First-principles data

With r2SCAN meta-GGA, we obtain for a neutral interstitial F atom in perovskite ScVO3 (40-atom simulation cell) a total spin magnetic moment of the cell of 15 μ_B and a maximum local spin moment of 1.647 μ_B.
With rVV10, we obtain for a neutral missing Sn atom (site 1 of 2) in Sn4PtS10 in P-3m1, #164 (45-atom simulation cell) (remark: doubtful) a total spin magnetic moment of the cell of 0.100 μ_B and a maximum local spin moment of 0.029 μ_B.
With TASK, we obtain for Ir substituting for Li in Li2O in Fm-3m (1 in 32) a total spin magnetic moment of the cell of 1.992 μ_B and a maximum local spin moment of 1.455 μ_B.
Calculations on Cu-site Nb in tetragonal spinel GeCu2O4 (1 out of 8) with r2SCAN meta-GGA (remark: doubtful) yield a total spin magnetic moment of the cell of 0.396 μ_B and a maximum local spin moment of 0.664 μ_B.
With rVV10, we obtain for Bi-site vanadium (site 1 of 3) in nevskite (BiSe) in P-3m1, #164 (1 out of 18) (remark: doubtful: the moment doesn't fit the electron count, so bands are partly filled on this k-mesh) a total spin magnetic moment of the cell of 2.222 μ_B and a maximum local spin moment of 2.093 μ_B.
Calculations on Li-site Be (site 2 of 2) in Föppl-structure LiO (1 out of 16) with PBEsol+SOC yield a total spin magnetic moment of the cell of 1 μ_B, a maximum local spin moment of 0.372 μ_B and a maximum absolute local orbital moment of 0.002 μ_B.
With r²SCAN+rVV10, we obtain for Sn-site Sb in Al2SnO5 in Cmcm, #63 (1 out of 6) a total spin magnetic moment of the cell of 0.999 μ_B and a maximum local spin moment of 0.178 μ_B.
With DFT (PBEsol), we obtain for Zn-site Cu in LiNbO3-type ZnTiO3 in R3c, #161 (1 out of 8) a total spin magnetic moment of the cell of 1 μ_B and a maximum local spin moment of 0.591 μ_B.
With r2SCAN meta-GGA, we obtain for O-site N (next to 3 Co and 1 Cu) in Cu2CoCrO4 in C2/m, #12 (1 out of 16) (remark: doubtful) a total spin magnetic moment of the cell of 1 μ_B.
With DFT (PBEsol), we obtain for Mg-site Nb in wurtzite MgTe in P63mc, #186 (1 out of 24) a total spin magnetic moment of the cell of 3 μ_B and a maximum local spin moment of 1.938 μ_B.
Calculations on a neutral Se vacancy (site 3 of 4) in Hf3Sn2S2Se8 in P-3m1 (45-atom cell) with r²SCAN+D3(BJ)-ATM (remark: doubtful: the moment doesn't fit the electron count, so bands are partly filled on this k-mesh) yield a total spin magnetic moment of the cell of 1.406 μ_B and a maximum local spin moment of 0.222 μ_B.
With HSE12s, we obtain for Cs substituting for Ba (8-fold site) in Ba3Mn2S6 in Fmmm (1 in 9) a total spin magnetic moment of the cell of 23.82 μ_B and a maximum local spin moment of 4.093 μ_B.
Calculations on Sn-site vanadium in Cd2SnSe4 in I-4, #82 (1 out of 5) with PBEsol+SOC yield a total spin magnetic moment of the cell of 0.999 μ_B, a maximum local spin moment of 0.969 μ_B and a maximum absolute local orbital moment of 0.012 μ_B.
Calculations on a neutral Cl vacancy in RbCdInCl6 in P312 (27-atom cell) with r²SCAN+D4 yield a total spin magnetic moment of the cell of 1 μ_B and a maximum local spin moment of 0.313 μ_B.
Calculations on a neutral missing Sr atom (6-fold site) in Sr4Te3 in R-3m, #166 (28-atom simulation cell) with DFT (PBEsol) (remark: doubtful: the moment doesn't fit the electron count, so bands are partly filled on this k-mesh) yield a total spin magnetic moment of the cell of 1.556 μ_B and a maximum local spin moment of 0.041 μ_B.
Calculations on Zn-site Mn in Cu6ZnO8 in Fm-3m, #225 (1 out of 4) with DFT (PBEsol) (remark: doubtful) yield a total spin magnetic moment of the cell of 1.497 μ_B.
Calculations on Ti-site Ga (site 2 of 2) in Sr4Ti3O10 in I4/mmm, #139 (x_Ga = 16.7%) with DFT (PBEsol) (remark: doubtful: the moment doesn't fit the electron count, so bands are partly filled on this k-mesh) yield a total spin magnetic moment of the cell of 0.684 μ_B and a maximum local spin moment of 0.074 μ_B.
With HISS, we obtain for P-site Ge (next to 4 Al) in In3Al3N4P2 in P1, #1 (1 out of 4) (remark: doubtful) a total spin magnetic moment of the cell of 0.333 μ_B and a maximum local spin moment of 0.124 μ_B.
Calculations on O-site N (site 1 of 3) in MgZn2O3 in Cc, #9 (1 out of 18) with DFT (PBEsol) yield a total spin magnetic moment of the cell of 1 μ_B and a maximum local spin moment of 0.482 μ_B.
With SCAN+rVV10, we obtain for Mg-site Co in MgAl2O4 in Cmcm, #63 (1 out of 6) a total spin magnetic moment of the cell of 3 μ_B and a maximum local spin moment of 2.686 μ_B.
With DFT (PBEsol), we obtain for a neutral missing P atom in K3BP2 in C2/c, #15 (24-atom simulation cell) a total spin magnetic moment of the cell of 1 μ_B and a maximum local spin moment of 0.109 μ_B.
With r2SCAN meta-GGA, we obtain for a neutral missing Ge atom (site 1 of 2) in MgZnGe3O8 in Cm, #8 (26-atom simulation cell) a total spin magnetic moment of the cell of 4 μ_B and a maximum local spin moment of 0.644 μ_B.
With PBEsol+D3(BJ), we obtain for a neutral missing Zn atom (site 4 of 4) in Zn4S3Te in R3m, #160 (32-atom simulation cell) (remark: doubtful) a total spin magnetic moment of the cell of 0.221 μ_B and a maximum local spin moment of 0.051 μ_B.
With DD-RSH-CAM, we obtain for Mg-site Te (site 2 of 2) in Mg3V2O8 in Cmce, #64 (1 out of 6) a total spin magnetic moment of the cell of 2 μ_B and a maximum local spin moment of 0.983 μ_B.